Calculated properties

With LAK, we obtain for monoclinic Sn4PbGe3 [Pm, monoclinic] (strained +2.25% in shear between [010] and [001]) a density of states within about 0.2 eV of the Fermi level of 0.049 states/eV per atom. Calculations on CoNiGeSi [Pmmm] (at 9 GPa) with PBE yield a density of states within about 0.2 eV of the Fermi level of 0.552 states/eV per atom and a mean Fermi velocity of 4.720 10⁵ m/s. With PBEsol, we obtain for orthorhombic LiNiSi2 [Cmcm, orthorhombic] a density of states within about 0.2 eV of the Fermi level of 0.396 states/eV per atom. Calculations on Ta6CN2 [P312] (+1.6% biaxial strain in the (10-10) plane) with WC yield a density of states within about 0.2 eV of the Fermi level of 0.308 states/eV per atom.